| Crystal | Symmetry | System | Theory | Remark | E$_{surf}$ [J/m²] |
|---|---|---|---|---|---|
| Ba$_2$RuGe$_3$ | P$\bar{6}$2m | (11$\bar{2}$0) facet | r2SCAN+rVV10 | perhaps lowered by a distortion | 0.86 |
| InGa3S5 | R32 | (21-31) surface | r2SCAN+rVV10 | perhaps lowered by a distortion | 0.40 |
| Cd$_3$Sb$_2$O$_6$ | Pbam | (121) facet | r2SCAN | perhaps lowered by a distortion | 0.46 |
| Y$_6$MoSb$_2$ | P$\bar{6}$2m | (10$\bar{1}$0) facet | r2SCAN | - | 0.87 |
| spinel zinc indate | Fd$\bar{3}$m | (310) facet | r2SCAN | may be polar | 1.34 |
| Na12BiNb3O16 | R3m | (11-20) surface | r2SCAN | - | 0.96 |
| 8H-zinc sulfide | P6$_3$mc | (21$\bar{3}$0) facet | r2SCAN | - | 0.62 |
| barium sulfate | I4$_1$/amd | (114) facet | r2SCAN | perhaps lowered by a distortion | 0.48 |